First-principles data

Calculations on Mn_Ru at the Σ5(210)[001] STGB in RuAl (CsCl structure) (boundary loaded with 2.51 solute atoms per nm²) with DFT (PBEsol) yield a Mn solute magnetic moment of 2.86 μB. With DFT-LDA, we obtain for the Mn_Si substitutional defect at the (101) twin boundary of MnP-type NiSi (boundary loaded with 1.98 solute atoms per nm²) (remark: a lower structure may exist) a Mn solute magnetic moment of 3.51 μB.